DFT results

| Crystal | Space group | System | Functional | Remark | Result |
|---|---|---|---|---|---|
| ScTaO₄ | Cmmm | - | rSCAN | - | hole mass (harmonic mean over directions) 2.077 m_e |
| hexagonal LiO | P63/mmc | +1.5% uniaxial strain along [1-100], other dimensions held | AM05 | doubtful | hole mass (harmonic mean over directions) 2.500 m_e |
| MgCu2SiS4 | Pmn21 | -0.5% biaxial strain in the (001) plane | PBEsol | - | hole mass (harmonic mean over directions) 0.744 m_e; energy relative to the unstrained cell 0.468 meV/atom; mean in-plane stress, positive in tension -0.722 GPa |
| InSc2Al4N7 | R3m | +2% biaxial strain in the (0001) plane | r2SCAN | - | hole mass (harmonic mean over directions) 0.763 m_e; energy relative to the unstrained cell 10.55 meV/atom; mean in-plane stress, positive in tension 6.886 GPa |
| Al₂GeSe | I4̄2d | (001) biaxial strain, ε = -1.6% | PBEsol | - | hole mass (harmonic mean over directions) 0.463 m_e; energy relative to the unstrained cell 3.651 meV/atom; mean in-plane stress, positive in tension -1.511 GPa |
| Mg4In2AsPN8 | Pm | - | PBEsol | doubtful | hole mass (harmonic mean over directions) 1.614 m_e |
| LaAlSiO | P63mc | at 2.5 GPa | r2SCAN | - | hole mass (harmonic mean over directions) 0.656 m_e |
| 3C-AlN | - | under an applied pressure of 12 GPa | LAK | doubtful | hole mass (harmonic mean over directions) 0.736 m_e |
| CaPbTe₂ | P4/mmm | - | vdW-DF-cx | - | hole mass (harmonic mean over directions) 0.122 m_e; Poisson's ratio (Hill average) 0.262; longitudinal speed of sound in a polycrystal 3.659 km/s; transverse speed of sound in a polycrystal 2.079 km/s; elastic Debye temperature 214.3 K |
| MgZn₅S₄Se₂ | P3m1 | under an applied pressure of 2 GPa | r2SCAN | - | hole mass (harmonic mean over directions) 0.457 m_e |
| SnGe₆Se₃Te₄ | R3m | (0001) biaxial strain, ε = +1.5% | r2SCAN+rVV10 | doubtful: two programs disagree under rev-vdW-DF2 | hole mass (harmonic mean over directions) 1.240 m_e |
| B₅PAs₃Sb | R3m | - | r2SCAN | - | hole mass (harmonic mean over directions) 0.278 m_e |
| As₂S₂Se | R3m | - | rev-vdW-DF2 | doubtful | hole mass (harmonic mean over directions) 0.554 m_e |
| C₆H₆N₄O₂ | P1̄ | ε_biax = +3% in the (001) plane, all other strains zero | r2SCAN+D3(BJ) | doubtful | hole mass (harmonic mean over directions) 4.843 m_e |
| C₄H₁₀Se | P1 | ε_biax = +1.5% in the (010) plane, all other strains zero | r2SCAN+D3(BJ) | doubtful | hole mass (harmonic mean over directions) 4.362 m_e |
| C₁₀H₈BrN₃O₂ | P2₁/m | - | HSE06+D3(BJ) | doubtful: the k-points may have missed a band edge, or a crossing of bands | hole mass (harmonic mean over directions) 4.369 m_e |